{"compound": "Pd5AlSe", "space_group": "P4/mmm", "method": "DFT-r2SCAN", "interband contribution to ε2 at 3 eV": 11, "interband contribution to ε2 at 5 eV": 5.3}
{"compound": "CdBe2Zr2", "space_group": "Cmmm", "method": "DFT-r2SCAN", "interband contribution to ε2 at 0.5 eV": 53, "interband contribution to ε2 at 0.75 eV": 32, "interband contribution to ε2 at 1 eV": 27, "interband contribution to ε2 at 1.25 eV": 25, "interband contribution to ε2 at 1.5 eV": 24, "interband contribution to ε2 at 2 eV": 18}